DFT results

Calculations on Cu in place of one Rh atom 4.5 Å below the stepped Rh(211) surface with r2SCAN+rVV10 on rescaled rev-vdW-DF2 geometries (remark: the same calculation in rev-vdW-DF2 missed its lab check on pure metals; the slab may have a lower magnetic state) yield a substitution energy (Cu taken from solid Cu, Rh returned to solid Rh) of 0.40 eV.

Calculations on substitutional Pt at the Ru site 1.3 Å below the Al-terminated RuAl(100) surface with r2SCAN+rVV10 on rescaled rev-vdW-DF2 geometries (remark: the same calculation in rev-vdW-DF2 missed its lab check on pure metals) yield a substitution energy (Pt taken from solid Pt, Ru returned to solid Ru) of -0.97 eV and a segregation energy (from the like site 4.3 Å deep, negative if this site is favored) of 0.54 eV.

With rev-vdW-DF2, we obtain for Cl in place of one Mo atom 4.6 Å below the Si-terminated hexagonal MoSi2(10-11) surface (Cl relaxes off the site) (remark: this method missed its lab check on pure metals; a host atom moved far off its site) a substitution energy (Cl taken from gaseous HCl minus ½ H2, Mo returned to solid Mo) of 5.22 eV.

With BEEF-vdW on rescaled rev-vdW-DF2 geometries, we obtain for N in place of one Mo atom 2.1 Å below the Mo(110) surface (N relaxes off the site) (remark: the same calculation in rev-vdW-DF2 missed its lab check on pure metals) a substitution energy (N taken from gaseous NH3 minus 3/2 H2, Mo returned to solid Mo) of 2.38 eV and a segregation energy (from the like site 4.4 Å deep, negative if this site is favored) of -0.17 eV.

Calculations on the Si-terminated C54 TiSi₂(111) slab with N substituted at one Si site 4.4 Å below the surface (indexed with a < b < c, N off-site after relaxation) with r2SCAN+rVV10 on rescaled rev-vdW-DF2 geometries (remark: the same calculation in rev-vdW-DF2 missed its lab check on pure metals; the clean surface is partly reconstructed; metastable, as a structure with a displaced host atom lies lower) yield a substitution energy (N taken from gaseous NH3 minus 3/2 H2, Si returned to solid Si) of 2.61 eV.

With r2SCAN+rVV10 on rescaled rev-vdW-DF2 geometries, we obtain for Mo in place of one Cu atom in the top plane of the Cu(100) surface (remark: the same calculation in rev-vdW-DF2 missed its lab check on pure metals; magnetic, but relaxed without spin) a substitution energy (Mo taken from solid Mo, Cu returned to solid Cu) of 2.64 eV and a segregation energy (from the like site 5.4 Å deep, negative if this site is favored) of 0.79 eV.

Calculations on Cu in place of one Ru atom 4.2 Å below the Ru(0001) surface with r2SCAN+rVV10 on rescaled rev-vdW-DF2 geometries (remark: the same calculation in rev-vdW-DF2 missed its lab check on pure metals) yield a substitution energy (Cu taken from solid Cu, Ru returned to solid Ru) of 0.83 eV.

With rev-vdW-DF2, we obtain for Ge in place of one Ni atom 2.1 Å below the Al/Ni-terminated NiAl(110) surface (remark: this method missed its lab check on pure metals; metastable, as a structure with a displaced host atom lies lower) a substitution energy (Ge taken from solid Ge, Ni returned to ferromagnetic solid Ni) of 1.86 eV and a segregation energy (from the like site 4.2 Å deep, negative if this site is favored) of -0.60 eV.

With rev-vdW-DF2, we obtain for Ge in place of one Al atom in the top plane of the Al-terminated Al3Ti(110) surface (remark: this method missed its lab check on pure metals) a substitution energy (Ge taken from solid Ge, Al returned to solid Al) of -0.46 eV and a segregation energy (from the like site 5.4 Å deep, negative if this site is favored) of -0.37 eV.

With r2SCAN+rVV10 on rescaled rev-vdW-DF2 geometries, we obtain for F in place of one Ir atom 2.2 Å below the stepped Ir(211) surface (remark: the same calculation in rev-vdW-DF2 missed its lab check on pure metals) a substitution energy (F taken from gaseous HF minus ½ H2, Ir returned to solid Ir) of 3.64 eV and a segregation energy (from the like site 4.6 Å deep, negative if this site is favored) of -0.71 eV.

Calculations on the Nb(110) slab with a single B-for-Nb substitution at 4.6 Å depth with r2SCAN+rVV10 on rescaled rev-vdW-DF2 geometries (remark: the same calculation in rev-vdW-DF2 missed its lab check on pure metals) yield a substitution energy (B taken from gaseous BH3 minus 3/2 H2, Nb returned to solid Nb) of 0.19 eV.

Calculations on the Ni/Si-terminated NiSi(010) slab with F substituted for one of its top-layer Si atoms (fluorine atom shifts off its nominal site on relaxing, crystal axes b < a < c) with r2SCAN+rVV10 on rescaled rev-vdW-DF2 geometries (remark: the same calculation in rev-vdW-DF2 missed its lab check on pure metals; metastable, as the impurity lies lower away from the site) yield a substitution energy (F taken from gaseous HF minus ½ H2, Si returned to solid Si) of 0.20 eV and a segregation energy (from the like site 5.0 Å deep, negative if this site is favored) of -2.47 eV.

Calculations on Sb in place of one W atom 4.4 Å below the W(110) surface with rev-vdW-DF2 (remark: this method missed its lab check on pure metals) yield a substitution energy (Sb taken from gaseous SbH3 minus 3/2 H2, W returned to solid W) of 0.69 eV.

With rev-vdW-DF2, we obtain for Ir in place of one Si atom 4.5 Å below the Si-terminated CoSi2(111) surface (remark: this method missed its lab check on pure metals; the thin clean slab is slightly more stable with its upper planes slid) a substitution energy (Ir taken from solid Ir, Si returned to solid Si) of 0.33 eV and a segregation energy (from the like site 6.1 Å deep, negative if this site is favored) of -0.03 eV.

Calculations on substitutional Ag at the Nb site 1.2 Å below the Si-terminated NbSi₂(101̄2) surface with rev-vdW-DF2 (remark: this method missed its lab check on pure metals) yield a substitution energy (Ag taken from solid Ag, Nb returned to solid Nb) of 1.86 eV and a segregation energy (from the like site 4.1 Å deep, negative if this site is favored) of -1.64 eV.